one Cl atom replacing one O atom in a-InGaZnO₄ cooled at a rate of 270 K ps⁻¹, original local environment of the O site: 1 Ga at 1.83 Å, 1 Zn at 2.02 Å, 2 In at 2.14 and 2.21 Å by HSE06 (relaxed in HSE06) (remark: a learned potential made the glass; not checked against measurements; one site in one model; includes a lasting rearrangement of the glass) => (+/−) CTL below the CBM -0.35 eV